Calculations on TaMnIrAl in #216 (+1.5% [111] uniaxial strain) with MACE-MPA-0 (machine-learned potential) yield a strain energy of 3.004 meV/atom and a uniaxial normal stress (compression negative) of 4.432 GPa.